Calculated properties

According to DFT-HSE06, antifluorite potassium oxide has a calculated smallest direct gap of 3.675 eV. At the HSE06@PBE level, MoSeTe (No. 12) shows a calculated smallest direct gap of 1.369 eV.